Calculated properties

crystal; symmetry; case; functional; remark; result
MgZn2O3; Cc; (010) facet, MgZnO2 termination above Zn2O2; DFT-r2SCAN; -; surface energy 1.33 J/m^2
Zn3BeSe4; I-42m; Se on the Zn site, 4d site at (0, 0.5, 0.25); r2SCAN with HSE06 band edges; further charges may be stable; "(2-/1-) thermodynamic transition level above the valence band edge 2.02 eV; (2-/1-) thermodynamic transition level below the conduction band edge 0.96 eV"
yttrium ruthenate pyrochlore; -; vacancy-mediated O self-diffusion, ion charge: -2, path: the easiest; r2SCAN on a learned potential's paths; -; migration energy ΔE_m 0.79 eV
LaSiP3; P21/c; C dopant on a P site, Wyck. 4e, frac. coords [0.16, 0.06, 0.46]; r2SCAN with HSE06 band edges; further charges may be stable; "(1-/0) thermodynamic transition level above the valence band edge 0.66 eV; (1-/0) thermodynamic transition level below the conduction band edge 0.61 eV"
ordered Cd0.5Zn0.5Te0.75Se0.25; C2; (101) facet, Cd2Zn2Te3Se termination above Cd2Zn2Te3Se, from the bulk band edges; r2SCAN+rVV10; -; conduction band minimum below the vacuum level 4.21 eV
MnCo2Ga3; P4/mmm; (001) facet, Mn termination above Ga; DFT-r2SCAN; -; work function φ 3.59 eV
alpha-gallium oxide; -; Li interstitial defect; DFT-HSE06; -; "(0/1+) thermodynamic transition level above the valence band edge 4.60 eV; (0/1+) thermodynamic transition level below the conduction band edge 0.02 eV"
ThCr2Si2-type PrCo2P2; -; (101) facet, P termination above Co; DFT-r2SCAN; -; tensile surface stress τ averaged over in-plane directions 2.2 N/m
ScPSe3S; P-1; Mg dopant on a Sc site; r2SCAN+rVV10 with HSE06 band edges; further charges may be stable; "number of unpaired electrons per defect of charge 0 1; number of unpaired electrons per defect of charge -1 0.00"
BaAuSF; Cmme; S-site vacancy; DFT-HSE06; -; "(0/1+) thermodynamic transition level above the valence band edge 0.02 eV; (0/1+) thermodynamic transition level below the conduction band edge 2.34 eV; (2-/0) thermodynamic transition level above the valence band edge 1.95 eV; (2-/0) thermodynamic transition level below the conduction band edge 0.41 eV"
Cs2CdSn3Se8; P212121; Cd-site vacancy, under the most favorable growth conditions for the defect; r2SCAN+rVV10 with HSE06 band edges; further charges may be stable; E_form (E_F at midgap) 1.04 eV
monoclinic hafnium oxide; P21/c; S–Cu defect pair (S_{O}–Cu_{i}); DFT-HSE06; "S_O–Cu_i(+6) may not be converged; a level of S_O–Cu_i may be missing"; complex binding energy for S_{O}^{••••} + Cu_{i}^{••} ⇌ (S_{O}-Cu_{i})^{••••••} (positive = bound) -1.39 eV
In2SnTe; I-42d; (101) facet, a half-occupied layer of In termination above Sn, from the bulk band edges; DFT-HSE06; -; conduction band minimum below the vacuum level 4.13 eV
ordered Mg0.5Hg0.25Zn0.25S; I-42m; N dopant on a S site; DFT-HSE06; -; "(1+/2+) thermodynamic transition level above the valence band edge 0.38 eV; (1+/2+) thermodynamic transition level below the conduction band edge 2.40 eV; (1-/1+) thermodynamic transition level above the valence band edge 1.07 eV; (1-/1+) thermodynamic transition level below the conduction band edge 1.72 eV"
Ti4ON3; Pm-3m; neutral Ti-site vacancy, Wyckoff 3c, x = 0, y = 0.5, z = 0.5, titanium-rich; DFT-r2SCAN; -; formation enthalpy 1.37 eV
Sr4RhTaO8; Cmmm; O-site vacancy, Wyckoff position 4i (0, 0.16, 0), at the chemical potential limit that most favours the defect; r2SCAN with HSE06 band edges; further charges may be stable; E_form (E_F at midgap) 2.10 eV